crystal & space group & case & functional & remark & result \\
\hline
AuInBi & P6$_3$mc & - & r2SCAN & - & lowest q = 0 optical phonon frequency ν$_{opt}$ (minus sign if imaginary) 21.68 1/cm \\
calcium thioaluminate & I422 & - & PBEsol & - & bulk elastic modulus 44 GPa \\
AlRu & P21/m & on the lattice of AlCu & r²SCAN+SOC & doubtful: a control may not isolate what it is meant to, or may not be quite as described & DOS near E$_F$ (about ±0.4 eV) 0.706 states/eV per atom \\
Mg$_4$ZnO$_5$ & I4/m & - & LDA & doubtful: it includes the strain energy of another functional's geometry & formation energy per atom -2.83 eV per atom \\